Computed values

crystal & system & theory & remark & quadrupole coupling C_Q of ²H [MHz] & field-gradient asymmetry η \\
\hline
amorphous indium gallium zinc oxide with an atomic ratio of In:Ga:Zn = 2:1:1 & H atom (neighbours In at 1.88 Å (which has 4 O), In at 2.19 Å (5 O); nearest O at 2.73 and 2.89 Å) at an O vacancy holding one H (charge +1; as H on metal; the missing O was bonded to 4 In; nearest metals In at 2.0 Å, In at 2.3 Å, In at 2.5 Å, In at 2.7 Å and In at 3.6 Å) & r2SCAN & such values missed their lab check, which had only other elements; a learned potential made the glass & 0.042 & 0.36 \\
a-InGaZnO$_{4}$ cooled at a rate of 270 × 10¹² K/s & H atom (neighbours Ga at 1.59 Å (which has 3 O), In at 2.36 Å (4 O); nearest O at 2.55 and 2.58 Å) at an O vacancy holding one H (charge +1; as H on metal; the missing O was bonded to 2 In, 1 Ga and 1 Zn; nearest metals Ga at 1.8 Å, Zn at 2.2 Å, In at 2.6 Å, In at 2.8 Å and Ga at 3.3 Å) & LAK on r2SCAN geometries & such values missed their lab check, which had only other elements; a learned potential made the glass & 0.069 & 0.13 \\
amorphous In-Zn oxide (In:Zn = 1:3) & H atom (neighbours Zn at 1.61 Å (which has 3 O), Zn at 1.66 Å (3 O); nearest O at 2.66 and 2.69 Å) at an O vacancy holding one H (charge +1; as H on metal; the missing O was bonded to 1 In and 3 Zn; nearest metals Zn at 1.7 Å, In at 2.1 Å, Zn at 2.2 Å, Zn at 2.5 Å and Zn at 3.1 Å) & r2SCAN & such values missed their lab check, which had only other elements; a learned potential made the glass & 0.090 & 0.09 \\
amorphous indium gallium zinc oxide with an atomic ratio of In:Ga:Zn = 10:1:1 & H atom (of a hydroxyl; nearest O at 0.971 and 2.51 Å; its O has In at 2.17 Å (which has 5 O), In at 2.20 Å (6 O), In at 2.31 Å (6 O)) at interstitial H (charge -1; as a hydroxyl; nearest metals In at 2.5 Å, In at 2.6 Å, In at 2.8 Å, In at 2.8 Å and Zn at 3.4 Å) & HSE06 on r2SCAN geometries & such values missed their lab check, which had only other elements; a learned potential made the glass; it may ionize in a larger cell; metals trap two of the electrons, and in HSE06 such forms are almost never as stable as charge +1 & 0.287 & 0.01 \\
amorphous indium gallium zinc oxide with an atomic ratio of In:Ga:Zn = 3:1:2 & H atom (of a hydroxyl; nearest O at 0.975 and 2.16 Å; its O has Zn at 1.94 Å (which has 4 O), Zn at 2.11 Å (4 O), In at 2.30 Å (6 O)) at interstitial H (charge +1; as a hydroxyl; nearest metals Zn at 2.3 Å, Zn at 2.5 Å, Zn at 2.5 Å, In at 2.6 Å and In at 2.7 Å) & LAK on r2SCAN geometries & such values missed their lab check, which had only other elements; a learned potential made the glass & 0.265 & 0.01 \\
amorphous oxide of In and Ga in the atomic ratio 3:1 & H atom (neighbours In at 1.97 Å (which has 6 O), In at 2.03 Å (5 O), In at 2.08 Å (4 O); nearest O at 2.61 and 2.62 Å) at an O vacancy holding two H (charge 0; as two H on metals; the missing O was bonded to 3 In; nearest metals In at 1.9 Å, In at 2.1 Å, In at 2.1 Å, In at 3.7 Å and In at 3.7 Å) & r2SCAN & such values missed their lab check, which had only other elements; a learned potential made the glass & -0.037 & 0.23 \\
amorphous oxide of Ga and Zn in the atomic ratio 2:1 & H atom (neighbours Ga at 1.68 Å (which has 3 O), Ga at 1.94 Å (4 O); nearest O at 2.46 and 2.60 Å) at an O vacancy holding one H (charge -1; as H on metal; the missing O was bonded to 3 Ga; nearest metals Ga at 1.9 Å, Ga at 1.9 Å, Ga at 2.3 Å, Zn at 3.2 Å and Ga at 3.3 Å) & LAK on r2SCAN geometries & such values missed their lab check, which had only other elements; a learned potential made the glass; metals trap two of the electrons, and in HSE06 such forms are almost never as stable as charge +1 & 0.059 & 0.17 \\
amorphous indium gallium zinc oxide with an atomic ratio of In:Ga:Zn = 2:2:1 & H atom (of a hydroxyl; nearest O at 0.988 and 1.71 Å; its O has In at 2.17 Å (which has 6 O), In at 2.24 Å (6 O), In at 2.28 Å (6 O)) at interstitial H (charge +1; as a hydroxyl; nearest metals In at 2.3 Å, Ga at 2.6 Å, In at 2.6 Å, In at 2.7 Å and Ga at 2.9 Å) & HSE06 on r2SCAN geometries & such values missed their lab check, which had only other elements; a learned potential made the glass & 0.225 & 0.04 \\
amorphous oxide of In and Ga in the atomic ratio 1:1 & H atom (neighbours In at 1.81 Å (which has 4 O), In at 1.97 Å (4 O); nearest O at 2.69 and 2.74 Å) at an O vacancy holding one H (charge -1; as H on metal; the missing O was bonded to 3 In; nearest metals In at 1.6 Å, In at 2.1 Å, Ga at 3.1 Å, In at 3.5 Å and In at 3.6 Å) & LAK on r2SCAN geometries & such values missed their lab check, which had only other elements; a learned potential made the glass; it may ionize in a larger cell; metals trap two of the electrons, and in HSE06 such forms are almost never as stable as charge +1 & 0.067 & 0.16 \\
amorphous indium gallium zinc oxide with an atomic ratio of In:Ga:Zn = 1:3:6 & H atom (neighbours Ga at 1.63 Å (which has 3 O), Zn at 1.74 Å (3 O); nearest O at 2.73 and 2.82 Å) at an O vacancy holding one H (charge +1; as H on metal; the missing O was bonded to 1 Ga and 2 Zn; nearest metals Ga at 1.8 Å, Zn at 1.9 Å, Zn at 2.3 Å, Zn at 2.6 Å and Ga at 3.3 Å) & HSE06 on r2SCAN geometries & such values missed their lab check, which had only other elements; a learned potential made the glass & 0.079 & 0.38 \\
amorphous oxide of In and Zn in the atomic ratio 5:1 & H atom (of a hydroxyl; nearest O at 1.001 and 1.68 Å; its O has In at 2.14 Å (which has 5 O), In at 2.22 Å (6 O), In at 2.33 Å (5 O)) at interstitial H (charge +1; as a hydroxyl; nearest metals In at 2.5 Å, In at 2.6 Å, In at 2.7 Å, In at 2.9 Å and In at 3.0 Å) & r2SCAN & such values missed their lab check, which had only other elements; a learned potential made the glass & 0.190 & 0.02 \\
amorphous indium gallium zinc oxide with an atomic ratio of In:Ga:Zn = 1:1:4 & H atom (neighbours Ga at 1.65 Å (which has 3 O), Zn at 1.72 Å (3 O); nearest O at 2.79 and 2.80 Å) at an O vacancy holding one H (charge -1; as H on metal; the missing O was bonded to 2 Ga and 1 Zn; nearest metals Ga at 1.8 Å, Zn at 1.9 Å, Ga at 2.7 Å, Ga at 3.1 Å and Ga at 3.4 Å) & LAK on r2SCAN geometries & such values missed their lab check, which had only other elements; a learned potential made the glass; it may ionize in a larger cell; metals trap two of the electrons, and in HSE06 such forms are almost never as stable as charge +1 & 0.085 & 0.18 \\
amorphous oxide of In and Ga in the atomic ratio 1:5 & H atom (neighbours Ga at 1.60 Å (which has 4 O); nearest O at 2.48 and 2.54 Å) at interstitial H (charge -1; as H on metal; nearest metals Ga at 1.6 Å, In at 2.5 Å, Ga at 3.0 Å, Ga at 3.2 Å and Ga at 3.5 Å) & r2SCAN & such values missed their lab check, which had only other elements; a learned potential made the glass; usually not the lowest form at this charge & 0.063 & 0.25 \\
amorphous indium gallium zinc oxide with an atomic ratio of In:Ga:Zn = 1:1:2 & H atom (neighbours Zn at 1.82 Å (which has 5 O), In at 1.93 Å (4 O); nearest O at 2.48 and 2.50 Å) at interstitial H (charge -1; as H on metal; nearest metals Zn at 1.8 Å, In at 1.9 Å, Zn at 2.9 Å, Ga at 3.0 Å and Zn at 3.2 Å) & HSE06 on r2SCAN geometries & such values missed their lab check, which had only other elements; a learned potential made the glass; usually not the lowest form at this charge & 0.034 & 0.70 \\
amorphous form of Ga$_{2}$O$_{3}$ & H atom (neighbours Ga at 1.64 Å (which has 4 O), Ga at 1.65 Å (4 O); nearest O at 2.19 and 2.21 Å) at interstitial H (charge -1; as H on metal; nearest metals Ga at 1.6 Å, Ga at 1.7 Å, Ga at 2.5 Å, Ga at 2.6 Å and Ga at 3.2 Å) & HSE06 on r2SCAN geometries & such values missed their lab check, which had only other elements; a learned potential made the glass; usually not the lowest form at this charge & 0.109 & 0.06 \\
amorphous Ga-Zn oxide (Ga:Zn = 1:2) & H atom (of a hydroxyl; nearest O at 0.980 and 1.97 Å; its O has Zn at 1.97 Å (which has 4 O), Zn at 2.01 Å (5 O), Zn at 2.05 Å (4 O)) at interstitial H (charge +1; as a hydroxyl; nearest metals Zn at 2.3 Å, Zn at 2.4 Å, Ga at 2.5 Å, Zn at 2.5 Å and Zn at 2.6 Å) & HSE06 on r2SCAN geometries & such values missed their lab check, which had only other elements; a learned potential made the glass & 0.249 & 0.05 \\
amorphous In-Ga-Zn oxide (In:Ga:Zn = 5:1:3) & H atom (neighbours Zn at 1.68 Å (which has 4 O), Zn at 1.76 Å (4 O), Zn at 1.94 Å (4 O); nearest O at 2.44 and 2.50 Å) at interstitial H (charge -1; as H on metal; nearest metals Zn at 1.7 Å, Zn at 1.8 Å, Zn at 1.9 Å, In at 3.3 Å and In at 3.3 Å) & r2SCAN & such values missed their lab check, which had only other elements; a learned potential made the glass; usually not the lowest form at this charge & -0.036 & 0.64 \\
amorphous indium gallium zinc oxide with an atomic ratio of In:Ga:Zn = 4:1:1 & H atom (neighbours In at 1.87 Å (which has 4 O), Zn at 2.18 Å (3 O), In at 2.30 Å (5 O); nearest O at 2.73 and 2.73 Å) at an O vacancy holding one H (charge +1; as H on metal; the missing O was bonded to 3 In and 1 Zn; nearest metals In at 2.0 Å, In at 2.2 Å, Zn at 2.3 Å, In at 2.4 Å and Zn at 3.2 Å) & HSE06 on r2SCAN geometries & such values missed their lab check, which had only other elements; a learned potential made the glass & 0.037 & 0.40 \\
amorphous Ga-Zn oxide (Ga:Zn = 1:1) & H atom (neighbours Zn at 1.56 Å (which has 3 O); nearest O at 2.53 and 2.73 Å) at an O vacancy holding two H (charge 0; as two H on metals; the missing O was bonded to 2 Ga and 2 Zn; nearest metals Ga at 1.9 Å, Zn at 2.3 Å, Zn at 2.7 Å, Zn at 3.0 Å and Ga at 3.0 Å) & r2SCAN & such values missed their lab check, which had only other elements; a learned potential made the glass & 0.069 & 0.04 \\
amorphous indium gallium zinc oxide with an atomic ratio of In:Ga:Zn = 4:2:3 & H atom (of a hydroxyl; nearest O at 0.982 and 1.96 Å; its O has Zn at 1.98 Å (which has 4 O), In at 2.17 Å (5 O), In at 2.58 Å (5 O)) at interstitial H (charge +1; as a hydroxyl; nearest metals Zn at 2.5 Å, In at 2.6 Å, In at 2.9 Å, In at 3.1 Å and Ga at 3.2 Å) & HSE06 on r2SCAN geometries & such values missed their lab check, which had only other elements; a learned potential made the glass & 0.246 & 0.06 \\
amorphous In-Ga-Zn oxide (In:Ga:Zn = 2:1:3) & H atom (of a hydroxyl; nearest O at 1.022 and 1.47 Å; its O has Zn at 1.98 Å (which has 4 O), Zn at 2.00 Å (4 O), Zn at 2.09 Å (4 O)) at interstitial H (charge +1; as a hydroxyl; nearest metals Zn at 2.3 Å, Zn at 2.3 Å, Zn at 2.7 Å, Zn at 2.7 Å and Ga at 2.8 Å) & HSE06 on r2SCAN geometries & such values missed their lab check, which had only other elements; a learned potential made the glass & 0.146 & 0.08 \\
amorphous In-Ga-Zn oxide (In:Ga:Zn = 2:3:1) & H atom (neighbours Ga at 1.60 Å (which has 3 O), In at 1.92 Å (5 O); nearest O at 2.41 and 2.51 Å) at an O vacancy holding two H (charge +2; as one H on metal and a hydroxyl; the missing O was bonded to 2 In, 1 Ga and 1 Zn; nearest metals Ga at 1.8 Å, In at 2.2 Å, Zn at 2.5 Å, In at 2.5 Å and In at 3.6 Å) & LAK on r2SCAN geometries & such values missed their lab check, which had only other elements; a learned potential made the glass & 0.106 & 0.08 \\
amorphous oxide of In and Ga in the atomic ratio 1:2 & H atom (of a hydroxyl; nearest O at 0.969 and 2.43 Å; its O has Ga at 2.08 Å (which has 6 O), Ga at 2.09 Å (6 O), In at 2.26 Å (4 O)) at interstitial H (charge -1; as a hydroxyl; nearest metals Ga at 2.3 Å, Ga at 2.5 Å, In at 2.7 Å, Ga at 2.9 Å and In at 3.1 Å) & r2SCAN & such values missed their lab check, which had only other elements; a learned potential made the glass; metals trap two of the electrons, and in HSE06 such forms are almost never as stable as charge +1 & 0.293 & 0.01 \\